First-principles data

When O3 Ru1 Ti1 (R3c) is calculated with PBE, the formation enthalpy is -1.97 eV/atom.
We ran PW91 on Hf1 N4 Ti1 Zr2 (P4/mmm) and found that its formation enthalpy is -1.96 eV/atom.
When ZnO (P63mc) is measured, the formation enthalpy is -350.5 kJ/mol (hexagonal, 298 K). We ran PBEsol on wurtzite ZnO (P63mc) (remark: doubtful: it includes the strain energy of another functional's geometry) and found that its formation enthalpy is -1.48 eV/atom.
We ran PBEsol on Ge1 O2 Si1 Sr6 (Imm2) and found that its formation enthalpy is -1.44 eV/atom.
When an atomically thin sheet of Hf3 S4 Se4 Zr1 (P3m1) (1 layer) is calculated with PET-OMat-S (machine-learned potential) (remark: doubtful: it includes the strain energy of another functional's geometry), the formation enthalpy is -1.46 eV/atom.
In experiments on Pd1 Si1 (Pnma), the formation enthalpy is -0.28 eV/atom. When Pd1 Si1 (Pmmn) is calculated with vdW-DF (remark: doubtful: it includes the strain energy of another functional's geometry), the formation enthalpy is -0.22 eV/atom.
When O2 Ru1 (P42/mnm) is measured, the formation enthalpy is -305 kJ/mol. We ran PBEsol on O2 Ru1 (P42/mnm) and found that its formation enthalpy is -1.16 eV/atom.
When Ag1 Bi1 In1 (Imm2) is calculated with PET-OMat-S (machine-learned potential), the formation enthalpy is 0.08 eV/atom.